Computed values

According to HSE06 on r²SCAN geometries, a Ga atom (bonded to 5 O; to 4 O without the defect; 2.46 Å from the defect) at interstitial H (charge -1; as H on metal; nearest metals In at 1.8 Å, Ga at 2.5 Å, Ga at 2.7 Å, Ga at 2.9 Å and Ga at 3.0 Å) in non-crystalline In-Ga oxide of metal composition In:Ga = 1:5 (remark: such values missed their lab check; a learned potential made the glass; usually not the lowest form at this charge) has a quadrupole interaction constant C_Q of the ⁷¹Ga nucleus of -21.7 MHz.

At the DFT-LDA level, anatase TiO2 with 1 Sc for Ti and 1 Cl for O in 16 formula units (lowest arrangement found, stress-free) (remark: the same calculation in r2SCAN+rVV10 missed its lab check; the rutile cell can't hold a distortion that may lower it; these methods wrongly put other TiO2 phases below rutile) shows an E − E_rutile of -4.7 meV per formula unit.

According to r²SCAN+rVV10, the band of the antisymmetric deformation of CH3 bonded to Si (mixed with the umbrella of CH3 bonded to N; antisymmetric deformation of CH3 bonded to N; 5 modes per cell) at the reacting site after the step SiMe2(NMe2)2 → SiMe2(NMe2)* + NMe2* on bare (0001) surface of α-Al2O3 (A_cell = 1.4 nm²) (remark: such values missed their lab check in r2SCAN+rVV10; other bonds also changed, which the equation doesn't show; the product may have lower forms) has a mean harmonic wavenumber weighted by IR intensity of 1449 cm-1 and a harmonic wavenumber after deuteration (H → D) of 1057 cm-1.

At the r²SCAN+rVV10 level, Zn_6 on clean rutile TiO2(110) (lowest-energy flat-lying configuration) (remark: depends on the slab's thickness; the flat form isn't level) shows a shortest Zn-Zn bond length in the cluster of 2.32 Å, a shortest interatomic distance to O in the surface of 1.88 Å, a sum of the Bader charges of the cluster atoms of 2.33 e, a sum of the Hirshfeld spin moments of the cluster atoms of 0.5 μB and a metal–support adhesion energy of the whole cluster, with the free cluster held in its adsorbed shape (positive if bound) of 5.78 eV.

At the DFT (r2SCAN) level, a freestanding 0.89-nm-thick (001)-oriented thin film of Cu3Al in Pmmn (Al/Cu termination on both sides with the cut 0.77 Å above the next Cu layer, 8 atomic layers, axes chosen so that a is shorter than b) shows a separation of atomic planes 1 and 2 from the top after relaxation of 0.593 Å, a separation of atomic planes 2 and 3 from the top after relaxation of 1.572 Å and a separation of atomic planes 3 and 4 from the top after relaxation of 0.686 Å.

According to DFT (r2SCAN), Cd on Al's site in NbAl3 in I4/mmm (the lowest of the inequivalent sites) (remark: not checked against measurements) has a heat of solution of cadmium (references: bulk Cd and bulk Al) of 1.28 eV.

At the r²SCAN molecular dynamics level, the recoil ejection of InBr from the surface of reconstructed OH-terminated amorphous InGaZnO4 surface after OH-to-Br exchange at 6.9 nm⁻² (outward-normal kick to InBr (3× In-O, 2× In-Br surface bonds, In at −1.83 Å relative to the highest atom), 1.16 nm² cell area, 0 K, one trajectory, 8.896 eV recoil, fragment comprising the kicked atoms and ligands that remained bound to them, less any that dissociated) (remark: a learned potential made the glass) shows a kinetic energy of the leaving fragment in the normal direction, t = 197.04 fs of 1.06 eV, a kinetic energy of the leaving fragment in the normal direction, t = 248.04 fs of 0.91 eV, a kinetic energy of the leaving fragment in the normal direction, t = 305.03 fs of 0.62 eV, a kinetic energy of the leaving fragment in the normal direction, t = 374.03 fs of 0.56 eV and a kinetic energy of the leaving fragment in the normal direction, t = 437.03 fs of 0.57 eV.

According to DFT (r2SCAN), an O atom (bonded to 3 Ga; 2.09 Å from the defect) at interstitial H (charge -1; as a hydroxyl; nearest metals Ga at 2.4 Å, In at 2.8 Å, Ga at 2.9 Å, Ga at 3.1 Å and Ga at 3.4 Å) in amorphous In-Ga oxide (In:Ga = 1:2) (remark: not checked against measurements; a learned potential made the glass; metals trap two of the electrons, and in HSE06 such forms are almost never as stable as charge +1; without the cell's charged background, about 0.2 eV higher per unit of positive charge; with the core hole its sign may differ) has an initial-state contribution to the O 1s binding energy shift from the average over O atoms in the defect-free film of 0.28 eV and an O 1s BE shift (initial state only, same atom, defective minus pristine) of 0.24 eV.

According to rev-vdW-DF2, a single Au adatom on monolayer 1T-ZrS2 (remark: the same calculation in r2SCAN+rVV10 missed its lab check on metal adatoms) has an adsorption energy referenced to the isolated gas-phase atom (negative if bound) of -1.575 eV.

At the transition-state theory on r²SCAN+rVV10 level, the reaction O-H* + SnBr4 → O-SnBr3* + HBr (first ligand exchange) on α-cristobalite SiO2(101) with a single-silanol density of 4.9 nm⁻² (lateral cell size 1.63 nm²) (remark: this method missed its lab check on barriers; the products lie above the transition state) shows a common logarithm of the reaction rate in s⁻¹ per open site under 1 Torr of reactant gas at 100 °C of -3.2, a common logarithm of the reaction rate in s⁻¹ per open site under 1 Torr of reactant gas at 200 °C of -2.8, a common logarithm of the reaction rate in s⁻¹ per open site under 1 Torr of reactant gas at 300 °C of -2.5, a common logarithm of the reaction rate in s⁻¹ per open site under 1 Torr of reactant gas at 400 °C of -2.3, a base-10 log of the elementary-step rate constant, in s⁻¹, from the adsorbed initial state at 100 °C of 2.3 and a base-10 log of the elementary-step rate constant, in s⁻¹, from the adsorbed initial state at 200 °C of 4.3.

According to r²SCAN-D4/SMD//B3LYP-D4 with 12 explicit outer waters, the aqueous-phase complex formation equilibrium [Ti(H2O)6]³⁺ + H2PO4⁻ ⇄ [Ti(H2PO4)(H2O)5]²⁺ + H2O (ligand, in any protonation state: phosphate) (remark: the same calculation in ωB97M-V/SMD missed its lab check; the method's mean absolute error on like measurements is 2.9 log units) has a log K for binding at 25 °C of -0.8.

According to HSE06 on r²SCAN geometries, an In atom (bonded to 6 O; 2.72 Å from the defect) at interstitial H (charge -1; as a hydroxyl; nearest metals In at 2.6 Å, In at 2.7 Å, In at 3.2 Å, In at 3.2 Å and In at 3.4 Å) in non-crystalline In-Zn oxide of metal composition In:Zn = 1:1 (remark: such values missed their lab check, which had only other elements; a learned potential made the glass; it may ionize in a larger cell; metals trap two of the electrons, and in HSE06 such forms are almost never as stable as charge +1) has a C_Q(¹¹⁵In) of -186 MHz.